First-principles data

## Sc₃VO₆ (space group Ibca)
r2SCAN+U results
remark: the magnetic order is undecided
net magnetization: 0.00 Bohr magnetons per atom

## KNaMg₃O₄ (space group P1̄)
r2SCAN meta-GGA results
net magnetization: 0.00 Bohr magnetons per atom

## Y₃Ge₅ (space group Fdd2)
r2SCAN meta-GGA results
r2SCAN electron-phonon resistivity at 300 K in the lowest-resistivity direction: 67.95 μΩ-cm
r2SCAN electrical resistivity anisotropy ratio (max/min): 4.28
phonon contribution to the resistivity at 77 K (Ziman formula, r2SCAN meta-GGA): 23.54 μΩ-cm
phonon-limited temperature coefficient of resistivity α (r2SCAN, 300 K): 0.350 % per K
Drude mean free time of electrons at 300 K from the r2SCAN functional: 5.7 fs
intraband plasma energy at the r2SCAN level: 2.65 eV

## spinel cadmium indate
TASK results
calculated difference between the minimum direct gap and the fundamental gap with the TASK functional: 0.08 eV

## chromium(III) fluoride (CrF₃) (space group R3̄c)
r2SCAN+U results
maximum local magnetic moment: 2.40 μ_B
Js: 0.00 T
energy gain of the FM state over the most stable alternative spin configuration: -7 meV per magnetic atom
measured: ordered moment = 3 μB (for Cr, 4.2 K)

## (201)-oriented TiTa₂B₂ surface (space group P4/mbm)
r2SCAN meta-GGA results
Ead of F using r²SCAN: -2.546 eV

## CuZn₂GaTe₄ (space group I4̄2m), neutral Cu vacancy (VCu), in the copper-rich limit
r2SCAN+rVV10 results
E_form: 0.37 eV

## CdZn₂Te₃ (space group Cc)
DD-r2SCANH with spin-orbit coupling results
calculated bandgap energy: 2.00 eV